compound & system & method & remark & result \\
\hline
reaction WF5(NH2)(g) → WF4(NH2)(g) + F(g) & - & CCSD(T)//ωB97X-D3(BJ) & not checked against measurements & bond strength (BDE, 0 K) 4.37 eV \\
the gas-phase dissociative ionization e⁻ + InMe2(SMe) → InMe2 + SMe⁺ (rearranged) + 2 e⁻ & - & CCSD(T)//ωB97X-D3(BJ) & not checked against measurements & reaction threshold energy from thermochemistry at 0 K 11.05 eV \\
amorphous GaZnO_x (Ga/Zn = 5/1) & O atom (neighbours Ga at 1.84 Å (which has 4 O), Ga at 1.90 Å (5 O), Ga at 1.94 Å (4 O); 1.95 Å from the defect) at an O vacancy with one H 4.0 Å away (charge +1; as H on metal; the missing O was bonded to 3 Ga; the metals nearest to the vacant site are Ga at 1.7 Å, Ga at 2.1 Å, Ga at 2.4 Å, Ga at 3.0 Å and Ga at 3.4 Å) & HSE06 on r2SCAN geometries & such values missed their lab check; a learned potential made the glass; includes a lasting rearrangement of the glass & C_Q (e²qQ/h) of ¹⁷O 4.18 MHz; asymmetry parameter η of the electric field gradient tensor 0.72 \\
4H-silicon carbide & carbon–silicon divacancy, ground-state configuration in each charge state & HSE06 hybrid DFT & the spin is unsure; its two charges lie on unlike sites or axes; not checked against measurements & Fermi level above EV at which the stable charge state changes between +1 and 0, for a hydrostatic volume change of -1.5% 1.067 eV; Fermi level above EV at which the stable charge state changes between +1 and 0, for a hydrostatic volume change of +1.5% 1.149 eV; (+1/0) charge transition level above the VBM at -2% biaxial strain in the (001) plane 1.216 eV; (+1/0) charge transition level above the VBM at +2% biaxial strain in the (001) plane 0.947 eV; CTL (+1/0) from the valence band edge at -1% strain, [100] uniaxial loading, most favourable orientation 1.023 eV; CTL (+1/0) from the valence band edge at +1% strain, [100] uniaxial loading, most favourable orientation 1.049 eV \\